First-principles data

compound; symmetry; case; theory; remark; result
bare (100) face of TiN; -; "surface Ti atom (bonded to 5 N, and to Si of the adsorbate; 0.1 Å below the adsorbate-free surface's top heavy atom) beside reacted SiI4 (split into I3Si (on Ti) and I (on Ti)), adsorbed at an areal density of 0.86/nm²"; r2SCAN on r2SCAN+rVV10 geometries; other products may be lower; "net Bader charge of the titanium atom in the ground state 1.79 e; Bader charge of Ti with the core hole (hole charge included) 1.40 e"
ZrC; Fm-3m; diffusion of interstitial Ti; r2SCAN; -; "Bader charge of Ti in the lowest-energy configuration 1.27 e; magnetic moment of the titanium atom in the minimum-energy configuration 0 μB; ΔV_rel (ground state) 21.1 Å³; shortest Ti-C distance in the lowest-energy state 2.01 Å; shortest Ti-Zr distance in the lowest-energy state 2.43 Å"
Ti_i in amorphous Si3N4; -; defect charge 0, ensemble average over cells; r2SCAN; "a learned potential made the glass; the guest binds to a flaw of the glass in some cells"; "atoms-in-molecules charge of Ti in the pre-migration state 1.66 e; total magnetisation at the starting point of the migration path 0.5 μB; NN distance of Ti (initial state, IS, of the migration path) 1.96 Å; elastic strain energy of the glass network at the start of migration 6.33 eV"